Task: estimate the ωB97M-V/SMD//B3LYP-D4 with no outer waters result for the aqueous [Ni(HO2)(H2O)5]²⁺ ion (octahedral, quartet, ligand bound by 1 O, protonated at O; ligand, in any protonation state: peroxide) (remark: a ligand is largely a radical, so the oxidation state is only formal).
Answer: Ni–ligand Wiberg bond order (O donor) 0.18, minimum Ni–water Wiberg bond order 0.15 and max. WBI(Ni–OH2) 0.18